PBEsol on HSE06 geometries gives a nickel interstitial defect (Ni_i) in baddeleyite-type hafnium(IV) oxide (charge +3, spin 1/2, about C1 symmetry, nucleus: Ni with 4 O at 1.83 Å and 2 Hf at 2.56 to 2.61 Å, part of the defect and with the most spin) (remark: not checked against measurements) a nuclear quadrupole coupling constant e²qQ/h of ⁶¹Ni of 23.0 MHz. PBEsol on HSE06 geometries predicts that substitutional nickel (Ni_Si) in diamond cubic elemental silicon (charge -1, spin 1/2, about Cs symmetry, nucleus: Ni with 4 Si at 2.23 to 2.27 Å, part of the defect and with the most spin) (remark: not checked against measurements; not the lowest state that a search found; the ground state is unsure) has a nuclear quadrupole coupling constant e²qQ/h of ⁶¹Ni of -32.8 MHz. r2SCAN on HSE06 geometries gives a nickel-on-silicon substitution (Ni_Si) in 4H-carborundum [No. 186] (4H polytype, charge -2, spin 1, on the hexagonal site of Si, about C3v symmetry, nucleus: Ni with 4 C at 2.01 to 2.03 Å, part of the defect and with the most spin) (remark: not checked against measurements) a nuclear quadrupole coupling constant e²qQ/h of ⁶¹Ni of -40.1 MHz. PBEsol on HSE06 geometries gives a nickel-on-gallium substitution (Ni_Ga) in hexagonal gallium mononitride (charge 0, spin 3/2, about C3v symmetry, nucleus: Ni with 4 N at 1.94 to 1.95 Å, part of the defect and with the most spin) (remark: not checked against measurements) a nuclear quadrupole coupling constant e²qQ/h of ⁶¹Ni of -0.22 MHz. HSE06 gives a nickel-on-gallium substitution (Ni_Ga) in β-gallium sesquioxide (charge 0, spin 1/2, on the Ga site with 6 O at a mean 2.00 Å, about C1 symmetry, nucleus: Ni with 6 O at 1.89 to 2.12 Å, part of the defect and with the most spin) (remark: not checked against measurements) a nuclear quadrupole coupling constant e²qQ/h of ⁶¹Ni of -48.3 MHz and an electric field gradient asymmetry parameter of 0.22.